Simulation summary

| compound | space group | case | functional | remark | result |
|---|---|---|---|---|---|
| hexagonal lanthanum oxide | P-3m1 | germanium substituting for oxygen (Ge_{O}) (6-fold site), substitution level 1/18 | DFT-r2SCAN | - | substitution energy 8.32 eV |
| trigonal Ge2BiInTe5 | P3m1 | lead substituting for indium (Pb_{In}), substitution level 1/4 | DFT-r2SCAN | - | density of electronic states g(E) within roughly 0.4 eV on either side of the Fermi level 0.231 states/eV per atom |
| monoclinic TaW2 | C2/m | (001) facet, 18.2 Å thick film | N12 | - | work function 3.48 eV |
| orthorhombic CaPd2Sn | Pmmn | - | r2SCAN-L | - | density of electronic states g(E) within roughly 0.2 eV on either side of the Fermi level 0.423 states/eV per atom |
| monoclinic CaYO4 | Cm | - | DFT-PBEsol | - | bulk elastic modulus 87 GPa |
| cubic zinc diselenide (ZnSe2) | Fm-3m | - | DFT (LDA) | - | density of electronic states g(E) within roughly 0.4 eV on either side of the Fermi level 0.574 states/eV per atom |
| Cd2HgSe2Te | Cm | (010) surface, 8.8 Å film | DFT-PBEsol | - | ionization potential (IP) 5.43 eV |
| monoclinic HfTeSe4 | P2/m | two-dimensional (2D) nanosheet, 1 ML | vdW-DF2 | doubtful: it includes the strain energy of another functional's geometry | formation energy per atom -0.49 eV atom⁻¹ |
| orthorhombic B3AlNP3 | Amm2 | - | DFT-PBEsol | - | elastic-constant Debye temperature TD 941.4 K |
| orthorhombic ordered Mg0.5Zn0.5O | C222 | indium substituting for zinc (In_{Zn}) (site 2 of 2), substitution level 1/12 | DFT-PBEsol | - | substitution energy 1.02 eV |
| tetragonal WPt9In2 | P4/mmm | neutral platinum on the indium site (Pt_{In}), 24-atom simulation cell | r2SCAN+SOC | - | density of electronic states g(E) within roughly 0.4 eV on either side of the Fermi level 0.643 states/eV per atom |
| rhombohedral ordered AlAs0.5Sb0.5 | R-3m | - | DFT-PBEsol | - | bulk elastic modulus 77 GPa |
| AgBSe2 | - | germanium substituting for boron (Ge_{B}) in a sheet, substitution level 1/8 | DFT (LDA) | doubtful | work function 5.07 eV |
| tetragonal SrHN | I4mm | (110) facet, 15.9 Å thick film | rev-vdW-DF2 | doubtful: it includes the strain energy of another functional's geometry | γ_surf 0.33 J m⁻² |
| monoclinic AgNCO | P2_1/m | indium substituting for silver (In_{Ag}), substitution level 1/8 | MS-PBEl | doubtful: it includes the strain energy of another functional's geometry | substitution energy -0.40 eV |
| tetragonal TiFe3Al2 | P4/mmm | (101) facet, 10.9 Å thick film | DFT-PBEsol | doubtful | γ_surf 2.66 J m⁻² |
| Ta2CN | Cmc21 | (110) surface, 12.4 Å film | DFT-HSE06 | - | calculated band gap 0.00 eV |
| hexagonal ScZrIn | P6_3/mmc | zinc substituting for indium (Zn_{In}), substitution level 1/12 | DFT-r2SCAN | - | substitution energy 0.70 eV |
| inverse Heusler Fe2CoAl | - | - | DFT-r2SCAN | doubtful | formation energy per atom -0.23 eV atom⁻¹ |
| BaPd2P4 | I4/mmm | (100) surface, 6.8 Å film | rVV10 | - | γ_surf 0.68 J m⁻² |
| cubic NbIrCuAl | F-43m | (110) facet, 6.5 Å thick film | DFT-PBEsol | - | γ_surf 2.15 J m⁻² |
| ordered pyrite sodium superoxide | - | (001) facet, 10.9 Å thick film | DFT-PBEsol | doubtful: the cells may be in different spin or electronic states, so their differences needn't come from the stated change | γ_surf -0.06 J m⁻² |
| tetragonal CaRhSb2 | P4/nmm | (100) facet, 6.5 Å thick film | DFT-HSE06 | doubtful | density of electronic states g(E) within roughly 0.2 eV on either side of the Fermi level 0.465 states/eV per atom |
| Si2GeSn | Ama2 | neutral Sn vacancy, 32-atom cell | DFT-PBEsol | - | calculated E_gap (HOMO-LUMO) 0.000 eV |